Computed values

Within r2SCAN meta-GGA, HfMo$_{2}$Mn in P1, #1 is found to have a cell volume per atom of 17 Å^3/atom.